We ran PET-OMat-S+D3(BJ) (machine-learned potential) on a two-dimensional crystal of HgSe2Sn and found that its formation energy is -0.08 eV/atom.